oxygen vacancy (V_O) in the vicinity of the GeO<sub>2</sub>/Ge(001) interface, 2.1 Å into the amorphous GeO2 from interface 1, total charge 0, reaction: Ge-Ge + HF → Ge-F + H-Ge; hybrid DFT (HSE06) (remark: one path at one site in one model; not checked against measurements); back-reaction barrier, E<sub>b</sub>,rev: 1.60 eV
α-cristobalite SiO<sub>2</sub>(101) with a single-silanol density of 4.9 nm⁻², reaction Sn-O-H* + SiH3(NiPr2) → Sn-O-SiH3* + HNiPr2 (next cycle's ligand exchange; following O-H* + SnCl4 → O-SnCl3* + HCl and then O-SnCl3* + H2O → O-SnCl2(OH)* + HCl and then O-SnCl2(OH)* + H2O → O-SnCl(OH)2* + HCl and then O-SnCl(OH)2* + H2O → O-Sn(OH)3* + HCl; the grafted Sn is bonded to one O and one OH of the surface), 1.63 nm² cell; rev-vdW-DF2//r²SCAN+rVV10 (remark: r2SCAN+rVV10 missed its lab check on barriers; a barrierless path may exist; other bonds change too; the starting surface has a lower form); reverse energy barrier, maximum climb from a local minimum to a saddle point: 1.26 eV; maximum rise in energy from any state to a later one on the full reaction and desorption profile: 0.82 eV
Ge(111) covered by 1 ML Br (one per top Ge atom), etch step (*Ge)2GeBr2 + HCl(g) → (*Ge)GeBr2Cl + *GeH (HCl breaking the Ge-Ge back bond; once the site has reacted with 1 Br2), 1.25 nm² cell; RPBE//r²SCAN+rVV10 (remark: r2SCAN+rVV10 missed its lab check on barriers; a barrierless path may exist; a higher saddle may lie on the way; an adsorbed atom starts beneath the surface; includes the strain of a crowded layer; other bonds change too; the path was followed in a higher electronic state; the saddle covers only a later part of the step; the saddle covers only part of the step); transition-state energy relative to the final state, E<sub>TS</sub> − E<sub>FS</sub>: 1.10 eV
hydroxyl-terminated hexagonal La<sub>2</sub>O<sub>3</sub>(0001) with a surface OH density of 10.0 nm⁻², reaction O-Hf(NMe2)3* + H2O → O-Hf(NMe2)2(OH)* + HNMe2 (co-reactant's ligand exchange; following O-H* + Hf(NMe2)4 → O-Hf(NMe2)3* + HNMe2; the grafted Hf is bonded to one O and two OH of the surface), 1.20 nm² cell; ωB97M-V//r²SCAN+rVV10 (remark: r2SCAN+rVV10 missed its lab check on barriers; a higher saddle may lie on the way; the saddle covers only a later part of the step; the saddle covers only part of the step); energy barrier of the reverse surface reaction, from adsorbed products: 0.05 eV
bare m-HfO<sub>2</sub>(-111) surface, ligand transfer O* + GeF4 → O-GeF3* + F*, which hands F to a top Hf atom (originally bonded to 6 O), 1.31 nm² cell; ωB97M-V//r²SCAN+rVV10 (remark: not checked against measurements; a higher saddle may lie on the way; the saddle covers only a later part of the step; the saddle covers only part of the step); transition-state energy relative to the final state, E<sub>TS</sub> − E<sub>FS</sub>: 0.00 eV
an O vacancy near the interface of amorphous HfO2 on amorphous SiO2, 2.9 Å into the amorphous HfO2 from interface 2, total charge +1, reaction: H in the O vacancy → the vacancy + H on a nearby anion; hybrid DFT (HSE06) (remark: one path at one site in one model; the products have a lower arrangement; not checked against measurements); back-reaction barrier, E<sub>b</sub>,rev: 0.11 eV; energy difference between final and initial states, E<sub>f</sub> − E<sub>i</sub>: 3.14 eV
β-Si3N4(0001) with 6.0 NH2 and 6.0 NH per nm², reaction Al-N-H* + SiH2I2 → Al-N-SiH2I* + HI (next cycle's ligand exchange; following N-H* + AlMe3 → N-AlMe2* + CH4 and then N-AlMe2* + NH3 → N-AlMe(NH2)* + CH4 and then N-AlMe(NH2)* + NH3 → N-Al(NH2)2* + CH4; the grafted Al is bonded to one N and two NH2 of the surface), 1.50 nm² cell; r²SCAN+rVV10 (remark: this method missed its lab check on barriers; a barrierless path may exist; a higher saddle may lie on the way; the saddle covers only a later part of the step; the saddle covers only part of the step); reverse energy barrier from the product state before desorption: 0.54 eV
V_O near the a-Al<sub>2</sub>O<sub>3</sub>/a-SiO<sub>2</sub> interface, 5.2 Å into the amorphous Al2O3 from interface 1, total charge 0, reaction: among the atoms of the O vacancy + H2, a step that breaks Al-O, Al-H, Al-H, Al-O, Al-H and Al-O and forms Al-O, Al-O, Al-O and Al-H; RPBE (remark: one path at one site in one model; a more direct path may be much lower; the climb out of an intermediate well exceeds this barrier; more than one step, with one saddle converged; the products have a lower arrangement; the end differs between HSE06 and r2SCAN; not checked against measurements); back-reaction barrier, E<sub>b</sub>,rev: 0.25 eV
clean In-adatom InN(0001)-(2×2) surface, reaction SiH2Cl2(g) → SiH2Cl* + Cl* (dissociative adsorption; SiH2Cl goes to the In adatom and Cl to the In rest atom) at an adatom and the nearest rest atom (bare In and bare In), 1.30 nm² cell; r²SCAN+rVV10 (remark: this method missed its lab check on barriers; a lower path may exist; its electronic state is in doubt; the path was followed in a higher electronic state); reverse barrier height E<sub>b</sub>,rev: 1.80 eV
regular Si-O bond near the interface of HfSiO<sub>4</sub> on Si(001), 0.1 Å into the Si from interface 1, the upper (001) face of Si against HfSiO4, total charge 0, reaction: Si-O + HF → Si-F + H-O; r²SCAN+rVV10 (remark: one path at one site in one model; the end is hardly a minimum; not checked against measurements); back-reaction barrier, E<sub>b</sub>,rev: 0.00 eV; energy difference between final and initial states, E<sub>f</sub> − E<sub>i</sub>: 1.62 eV
Si0.5Ge0.5(100)-(2×1), with one H on each dimer atom, etch step (*Si)Ge(OH)3 + H2O(g) → *SiH + Ge(OH)4(g) (H2O breaking the last Ge-Si back bond; once the site has reacted with 2 H2O), at the Ge that starts bonded to O at 1.78, O at 1.79, O at 1.80 and Si at 2.39 Å, whose 2.39 Å bond breaks, 1.22 nm² cell; rev-vdW-DF2//r²SCAN+rVV10 (remark: r2SCAN+rVV10 missed its lab check on barriers; a lower path may exist; may include the relief of strain in an etched pit; one random arrangement of the alloy); backward activation energy E<sub>a</sub>,b (adsorbed products as reference): 1.81 eV
hydroxylated (001) surface of monoclinic ZrO<sub>2</sub>, with bridging OH at 7.5 nm⁻², etch step *Zr + *OH + HF(g) + NH3(g) → *Zr-F + H2O(g) + NH3(g) (HF turning OH into H2O, with NH3 as the proton's relay), 1.07 nm² cell; HSE06-D3(BJ)//r²SCAN+rVV10 (remark: not checked against measurements; a higher saddle may lie on the way; a lower path may exist; the saddle covers only a later part of the step; the saddle covers only part of the step); reverse barrier from an intermediate: 0.04 eV
regular Si-Si bond near the SiO<sub>2</sub>/relaxed Si<sub>0.25</sub>Ge<sub>0.75</sub>(001) interface, 0.7 Å into the Si0.25Ge0.75 from interface 2, total charge 0, reaction: Si-Si + H2O → Si-OH + H-Si; hybrid DFT (HSE06) (remark: one path at one site in one model; the bonds that change differ from those named; not checked against measurements); back-reaction barrier, E<sub>b</sub>,rev: 1.54 eV
a Ga dangling bond (backed by two Sb and one O) near the interface of Al2O3 on Ga-terminated GaSb(001), 0.2 Å into the GaSb from interface 1, the upper cation-terminated (001) face of GaSb against Al2O3, total charge 0, reaction: Ga• + HF → Ga-F + H; hybrid DFT (HSE06) (remark: one path at one site in one model; the released atom ends up bonded, not free; an end point may not be fully relaxed; the climb out of an intermediate well exceeds this barrier; more than one step, with one saddle converged; the products have a lower arrangement; not checked against measurements); back-reaction barrier, E<sub>b</sub>,rev: 0.89 eV
a Si dangling bond (backed by one Ge, one O and one Si) near the interface of HfO2/SiO2 on Si0.75Ge0.25(001) strained to Si, 0.6 Å into the Si0.75Ge0.25 from interface 1, the upper (001) face of Si0.75Ge0.25 against SiO2, total charge +1, reaction: Si-H → H in one of that atom's back bonds; DFT (r2SCAN) (remark: one path at one site in one model; the end is hardly a minimum; the same calculation in HSE06 missed its lab check); back-reaction barrier, E<sub>b</sub>,rev: 0.00 eV
amorphous Si<sub>2</sub>N<sub>2</sub>O terminated with 1.7 NH<sub>2</sub>, 3.4 OH and 3.4 NH groups per nm², etch step (*N)(*O)2Si(NH2) + HCl(g) → (*N)(*O)2SiCl + NH3(g) (HCl replacing NH2), at the Si that starts bonded to O at 1.63, O at 1.64, N at 1.71 and N at 1.72 Å, whose 1.71 Å bond breaks, 1.18 nm² cell; RPBE//r²SCAN+rVV10 (remark: r2SCAN+rVV10 missed its lab check on barriers; a higher saddle may lie on the way; its edge-sharing tetrahedra may be unusually reactive; one patch of a glass that a learned potential made; one site of one small amorphous model; the saddle covers only a later part of the step; the saddle covers only part of the step; the surface is metastable, as it has a lower form); backward activation energy E<sub>a</sub>,b (adsorbed products as reference): 1.01 eV
bare In0.5Ga0.5As(110), etch step COF2(g) → COF (on 1 As) + F (on 1 In) (COF2 breaking its C-F bond), 1.46 nm² cell; rev-vdW-DF2//r²SCAN+rVV10 (remark: not checked against measurements; the alloy is an ordered stand-in; the path starts from an adduct; the saddle covers only a later part of the step; the saddle covers only part of the step); back-reaction barrier: 0.32 eV
LaF<sub>3</sub> (0001) surface, ligand transfer F* + SiF2Cl2 → Cl* + SiF3Cl, which hands Cl to a top La atom (originally bonded to 9 F), 1.33 nm² cell; r²SCAN+rVV10 (remark: this method missed its lab check on barriers; a higher saddle may lie on the way; other bonds change too; the saddle covers only part of the step); transition-state energy relative to the adsorbed products: 0.83 eV
an O vacancy near the interface of SiO2 on the polar faces of Al0.25Ga0.75N, 5.9 Å into the amorphous SiO2 from interface 1, the metal face, (0001), of Al0.25Ga0.75N against SiO2, total charge 0, reaction: among the atoms of Si-Si + a free H atom, a step that forms Si-H; HISS (remark: one path at one site in one model; a more direct path may be much lower; a doubtful saddle; no saddle lies above both ends; not checked against measurements); back-reaction barrier, E<sub>b</sub>,rev: 3.46 eV
beta-PbF<sub>2</sub> (111), ligand transfer F* + Si(CH3)4 → CH3* + SiF(CH3)3, which hands CH3 to a top Pb atom (originally bonded to 7 F), 1.35 nm² cell; rev-vdW-DF2//r²SCAN+rVV10 (remark: r2SCAN+rVV10 missed its lab check on barriers; a lower path may exist; a surface atom is also pulled from its site; may include a rearrangement of the surface); transition-state energy relative to the adsorbed products: 1.11 eV
a Si dangling bond (backed by three O) near the interface of SiO2 on Si0.75Ge0.25(110) strained to Si, 4.3 Å into the amorphous SiO2 from interface 2, total charge 0, reaction: Si-H + NH3 → Si-NH2 + H2; hybrid DFT (HSE06) (remark: one path at one site in one model; an end point may not be fully relaxed; may include a change elsewhere in the stack; more than one step, with one saddle converged; the path dips below its end; not checked against measurements); back-reaction barrier, E<sub>b</sub>,rev: 1.55 eV
clean germanium (001) surface with a 2×1 reconstruction, reaction SiH4(g) → SiH3* + H* (dissociative adsorption; SiH3 goes to the Ge atom and H to the B atom) at the two atoms of one dimer (bare Ge and bare B), 2.56 nm² cell; r²SCAN+rVV10 (remark: this method missed its lab check on barriers; a higher saddle may lie on the way; the saddle covers only a later part of the step; the saddle covers only part of the step); reverse barrier height E<sub>b</sub>,rev: 1.20 eV
hydroxylated (010) surface of β-Ga<sub>2</sub>O<sub>3</sub> with terminal and bridging OH densities of 5.8 and 5.8 nm⁻², respectively, reaction O-In(NMe2)2* + H2O → O-In(NMe2)(OH)* + HNMe2 (co-reactant's ligand exchange; following O-H* + In(NMe2)3 → O-In(NMe2)2* + HNMe2; the grafted In is bonded to one O and two OH of the surface), 1.37 nm² cell; r²SCAN+rVV10 (remark: this method missed its lab check on barriers; a barrierless path may exist; a higher saddle may lie on the way; the saddle covers only a later part of the step; the saddle covers only part of the step); energy barrier of the reverse surface reaction, from adsorbed products: 0.01 eV
4H-SiC(0001), with one H on each top Si atom, etch step (*C)SiF3 + HF(g) + H2O(g) → *CH + H2O(g) + SiF4(g) (HF breaking the last Si-C back bond, with H2O as the proton's relay; once the site has reacted with 2 HF), 0.98 nm² cell; rev-vdW-DF2//r²SCAN+rVV10 (remark: r2SCAN+rVV10 missed its lab check on barriers; a barrierless path may exist; a higher saddle may lie on the way; a lower path may exist; may include the relief of strain in an etched pit; on the hexagonally stacked one of this polytype's two terraces; the saddle covers only a later part of the step; the saddle covers only part of the step); backward activation energy E<sub>a</sub>,b (adsorbed products as reference): 4.16 eV
adsorbate-free (1-102) surface of alpha-phase Al<sub>2</sub>O<sub>3</sub>, etch step *Al + *OH + HCl(g) → *Al-Cl + H2O(g) (HCl turning OH into H2O; once the site has reacted with 1 HCl), 1.22 nm² cell; r²SCAN+rVV10 (remark: not checked against measurements; a higher saddle may lie on the way; the saddle covers only a later part of the step; the saddle covers only part of the step); backward activation energy E<sub>a</sub>,b (adsorbed products as reference): 0.48 eV
bare bixbyite In<sub>2</sub>O<sub>3</sub>(111) surface, ligand transfer O* + SiF4 → O-SiF3* + F*, which hands F to a top In atom (originally bonded to 5 O), 1.78 nm² cell; HSE06-D3(BJ)//r²SCAN+rVV10 (remark: not checked against measurements; a higher saddle may lie on the way; the ligand ends on another atom; the saddle covers only a later part of the step; the saddle covers only part of the step); transition-state energy relative to the final state, E<sub>TS</sub> − E<sub>FS</sub>: 0.79 eV
Si dangling bond with back-bonds to two Si and one Ge near the interface between SiO<sub>2</sub> and Si<sub>0.5</sub>Ge<sub>0.5</sub>(001) pseudomorphic to Si, 0.8 Å into the Si0.5Ge0.5 from interface 2, total charge +1, reaction: Si-H + H on an anion → bare Si + H2; HISS (remark: one path at one site in one model; the H2 is bound to the site; the same calculation in HSE06 missed its lab check); back-reaction barrier, E<sub>b</sub>,rev: 0.33 eV
clean GaAs(001)-c(4×4)β, reaction Sb(CH3)3(g) → Sb(CH3)2* + CH3* (dissociative adsorption) at the two atoms of one dimer (bare As and bare As), the dimer is the middle one of its block, 1.28 nm² cell; rev-vdW-DF2//r²SCAN+rVV10 (remark: r2SCAN+rVV10 missed its lab check on barriers; one fragment hasn't reached its own site; other bonds change too); reverse barrier height E<sub>b</sub>,rev: 1.23 eV
a regular Si-O bond near the interface of SiO2 on 4H-SiC(11-20), 0.2 Å into the 4H-SiC from interface 1, total charge 0, reaction: Si-O + H2O → Si-OH + H-O; HISS (remark: one path at one site in one model; may include a change elsewhere in the stack; the products have a lower arrangement; not checked against measurements); back-reaction barrier, E<sub>b</sub>,rev: 1.40 eV; energy difference between final and initial states, E<sub>f</sub> − E<sub>i</sub>: 2.06 eV
(100) ScF<sub>3</sub> at the fivefold site, ligand transfer F* + BBr3 → Br* + BFBr2, which hands Br to a top Sc atom (originally bonded to 5 F), 1.62 nm² cell; ωB97M-V//r²SCAN+rVV10 (remark: r2SCAN+rVV10 missed its lab check on barriers; a higher saddle may lie on the way; a lower path may exist; the saddle covers only a later part of the step; the saddle covers only part of the step); transition-state energy relative to the adsorbed products: 1.01 eV
V_O near the a-La<sub>2</sub>O<sub>3</sub>/a-SiO<sub>2</sub> interface, 2.4 Å into the amorphous La2O3 from interface 1, total charge 0, reaction: the O vacancy + H2 → 2 H on its cations; DFT (r2SCAN) (remark: one path at one site in one model; a doubtful saddle; no saddle lies above both ends; a lower spin state wasn't relaxed; not checked against measurements); back-reaction barrier, E<sub>b</sub>,rev: 1.66 eV
Si(100)-(2×1), with one H on each dimer atom, etch step I(g) → I (on its neighbour Si), with the surface's Si-Si (the named bond) parted, and Si-H formed (the first reaction of I• near the Si-Si dimer bond of (*Si)2(*SiH)SiI), 1.18 nm² cell; RPBE//r²SCAN+rVV10 (remark: r2SCAN+rVV10 missed its lab check on barriers; a barrierless path may exist; another bond may react more easily; semilocal DFT tends to lower or remove radicals' barriers; the etchant has already bound at the start; the saddle covers only part of the step; the saddle may be that of another motion); transition-state energy relative to the final state, E<sub>TS</sub> − E<sub>FS</sub>: 0.40 eV